Computed values

## bare W(110), Cl atom (bonded to 3 W of the surface; one of 3 alike) of reacted PCl3 (split into P (on W) and 3 × Cl (on W)), coverage 0.88 per nm²
RPBE ΔSCF on r2SCAN+rVV10 geometries results
remark: not checked against measurements; other products may be lower
ΔBE(Cl 2p3/2) vs. Cl bonded to P in PCl₃(g) (adsorbate-free surface work function Φ added): -2.01 eV

## the aqueous cleavage of the Si-O bond of SiF3-OSi(CH3)3 (a cluster model of a silylated oxide or low-k film) by water, 3 further explicit waters, in pure water, associative path
PBE0-D3(BJ)/SMD//B3LYP-D4 results
remark: this method missed its lab check
ΔG of the reactant complex vs. separated reactants (25 °C): 30.5 kJ/mol
G_rel of the 1st intermediate (adduct, T = 25 °C, referenced to separated reactants): 22.5 kJ/mol
G_rel of intermediate 2 (adduct, 25 °C, reference: reactants at infinite separation): 21.7 kJ/mol
G_rel of the 3rd intermediate (adduct, T = 25 °C, zero at isolated reactants): 27.6 kJ/mol
G(TS4) − G(separated reactants) for Si-O cleavage at 25 °C: 45.0 kJ/mol

## Ta(110) (clean), band of the bend of CH bonded to two C and two Ta (mixed with the C-C stretch of CH bonded to two C and two Ta; the 3rd highest in wavenumber of 9 such; one mode per cell) at the reacting site after the step RuCp2 → Ru(C5H5)* + C5H5*, computational cell 1.2 nm² in area
rev-vdW-DF2 results
remark: such values missed their lab check in r2SCAN+rVV10; the product may have lower forms
harmonic wavenumber: 1134 cm-1

## Ir(111) (clean surface), F atom (bonded to Ta, and to Ir of the surface; one of 2 alike) of intact adsorbed TaF5, at a coverage of 0.98/nm²
RPBE ΔSCF on r2SCAN+rVV10 geometries results
remark: not checked against measurements
ΔEB(F 1s) + Φ(adsorbate-free surface), relative to the average over 5 F bonded to Ta in gaseous TaF₅: -3.59 eV

## Ba/W co-doped tetragonal ZrO₂ (P42/nmc) with 3.12% Ba and 3.12% W on the cation sites, zero external stress, random alloy modelled by one Zr₃₀BaWO₆₄ SQS
r2SCAN+rVV10 results
effective coordination number of barium: 7.9
average bond length of Ba: 2.529 Å
effective coordination number of zirconium: 6.4
average bond length of Zr: 2.146 Å
effective coordination number of tungsten: 4.4
average bond length of W: 1.841 Å

## transition state of the gas-phase protolysis Pt(MeCp)(CH3)3 + CH3C(O)OH → Pt(CH3C(O)O)(MeCp)(CH3)2 + CH4, singlet reaction channel
ωB97X-D3(BJ) results
bond-forming H···C distance: 1.41 Å
Mayer bond index for the forming H-C bond: 0.44

## N(CH₃)₂ on RuAl(110) with mixed Al/Ru termination, slab area 1.01 × 10⁻¹⁴ cm² per cell
RPBE//rev-vdW-DF2 results
remark: not checked against measurements
coverage-dependent average formation energy per adsorbate, θ = 1.0 nm⁻², relative to CH₄, NH₃ and H₂ in the gas phase: 2.53 eV
coverage-dependent average formation energy per adsorbate, θ = 2.0 nm⁻², relative to CH₄, NH₃ and H₂ in the gas phase: 2.56 eV
coverage-dependent average formation energy per adsorbate, θ = 3.0 nm⁻², relative to CH₄, NH₃ and H₂ in the gas phase: 2.62 eV
coverage-dependent average formation energy per adsorbate, θ = 3.9 nm⁻², relative to CH₄, NH₃ and H₂ in the gas phase: 2.69 eV
coverage-dependent average formation energy per adsorbate, θ = 4.9 nm⁻², relative to CH₄, NH₃ and H₂ in the gas phase: 2.82 eV
coverage-dependent average formation energy per adsorbate, θ = 5.9 nm⁻², relative to CH₄, NH₃ and H₂ in the gas phase: 3.33 eV

## a-HfO₂ (6.7 OH/nm²), O atom (in C6H17HfN2O; bonded to H and Hf; donating an H bond to O) of the adsorbed product of the step O-Hf(NEtMe)3* + H2O → O-Hf(NEtMe)2(OH)* + HNEtMe (earlier: Hf(NEtMe)4 binds at O-H and loses NEtMe as HNEtMe), at a coverage of 0.84/nm²
r2SCAN+rVV10 results
remark: one small patch, and a learned potential made the glass; the product may have lower forms
bond distance R(O–H): 0.96 Å
bond distance R(O–Hf): 1.95 Å
H···acceptor distance of the hydrogen bond donated to O: 2.09 Å
height relative to the topmost heavy atom of the surface before adsorption: -0.3 Å